DFT results

BeP₂Rb₄ (space group No. 166), (112̄0)-oriented surface, 8.6-Å-thick slab by r2SCAN meta-GGA -> ionization potential 2.5 eV
O₄PtSn (space group No. 109), (110)-oriented surface, 11.6-Å-thick slab by DFT-LDA -> ionization potential 6.9 eV
BBiCaS₄ (space group No. 12), 2D sheet, 1 layer thick by HISS+SOC -> ionization potential 7.0 eV
AuCsSe₂Te (space group No. 15), (001)-oriented surface, 3.6-Å-thick slab by HSE06 hybrid DFT -> ionization potential 5.3 eV
ScSe₃Si, Tl(Si) in a sheet, 1/8 substitution by DFT (PBEsol) -> ionization potential 5.7 eV
RbHS (space group R3m), (11-20) surface, 7.7 Å film by DFT (PBEsol) -> ionization potential 4.6 eV
InScSr (space group No. 129), (100)-oriented surface, 12.3-Å-thick slab by r²SCAN+SOC -> ionization potential 3.3 eV
Ba2TiSe4 (space group I4/mmm), (100) surface, 4.9 Å film by HSE06 hybrid DFT -> ionization potential 4.9 eV
cadmium diarsenide (space group No. 92), (001)-oriented surface, 15.5-Å-thick slab by HSE06 hybrid DFT -> ionization potential 4.9 eV
Cs₂H₂S₄Th (space group No. 2), (110)-oriented surface, 13.1-Å-thick slab by HSE06 hybrid DFT -> ionization potential 5.4 eV
K2MnI5 (space group I4mm), (100) surface, 4.2 Å film by HISS -> ionization potential 6.7 eV
lithium zinc orthogermanate (space group No. 31), (110)-oriented surface, 8.2-Å-thick slab by r2SCAN meta-GGA -> ionization potential 6.3 eV
ordered Hf₀.₇₅Ti₀.₂₅S₁.₂₅Se₀.₇₅ (space group No. 8), 2D sheet, 1 layer thick by mBEEF -> ionization potential 6.4 eV
rock-salt silver monochloride (space group No. 225), (001)-oriented surface, 10.9-Å-thick slab by r2SCAN meta-GGA -> ionization potential 5.8 eV; vs experiment: AgCl (Fm-3m): ionisation energy = 6 eV (photoemission threshold)
caesium hexachloroplumbate(IV) (space group No. 164), (101̄0)-oriented surface, 12.6-Å-thick slab by r2SCAN meta-GGA -> ionization potential 6.7 eV
Bi₂SSe₂ (space group No. 160), 2D sheet, thickness of 2 layers by rVV10 (remark: doubtful) -> ionization potential 6.3 eV
AlGa₂Sb₃ (space group No. 36), (100)-oriented surface, 13.0-Å-thick slab by r²SCAN+D3(BJ)-ATM -> ionization potential 4.9 eV
SSb₂Te₂, 2D sheet by r2SCAN meta-GGA (remark: doubtful) -> ionization potential 5.6 eV
AsFSrZn, (100) thin film, ≈8 Å thick, As → Sb substitution at the outermost As sites by AM05 -> ionization potential 3.0 eV
Ga₂InP₂Sb (space group No. 8), (010)-oriented surface, 8.2-Å-thick slab by sX-LDA -> ionization potential 5.5 eV
Cu₂S₃Zr (space group No. 12), (001)-oriented surface, 12.8-Å-thick slab by HSE06 hybrid DFT -> ionization potential 5.3 eV
Al₂SrTe₄ (space group No. 97), (100)-oriented surface, 4.1-Å-thick slab by DFT (PBEsol) -> ionization potential 5.4 eV
Ba₂BiLi₂Sb (space group No. 187), (112̄0)-oriented surface, 12.3-Å-thick slab by HSE06 hybrid DFT -> ionization potential 3.5 eV
Br₃InSn (space group No. 161), (112̄0)-oriented surface, 11.9-Å-thick slab by HISS (remark: doubtful: the cells may differ in a second way, such as a distortion that only some of them made, so their differences needn't come from the stated change) -> ionization potential 6.5 eV
BaSn₂Te₃ (space group No. 26), (110)-oriented surface, 8.2-Å-thick slab by BEEF-vdW -> ionization potential 4.6 eV
CaTiF6 (space group C2/m), (010) surface, 11.6 Å film by HSE06 hybrid DFT -> ionization potential 10.3 eV
Bi₂O₆U (space group No. 164), (112̄0)-oriented surface, 3.9-Å-thick slab by r2SCAN meta-GGA -> ionization potential 6.4 eV
ordered In₀.₄Ga₀.₄Al₀.₂N (space group No. 5), (100)-oriented surface, 7.4-Å-thick slab by r2SCAN meta-GGA -> ionization potential 4.3 eV
Pt2SSe3 (space group Cm), sheet, 2 layers by r2SCAN meta-GGA (remark: doubtful) -> ionization potential 5.6 eV
Sb2SeTe2 (space group C2/m), sheet, 2 layers by rev-vdW-DF2 -> ionization potential 5.0 eV
Ca₂CuFeO₃S, (100) thin film, ≈8 Å thick, Fe → Mn substitution at the outermost Fe sites by r2SCAN meta-GGA -> ionization potential 3.7 eV
Br₅Na₂Tl₃ (space group No. 12), (100)-oriented surface, 12.7-Å-thick slab by HSE06 hybrid DFT -> ionization potential 6.3 eV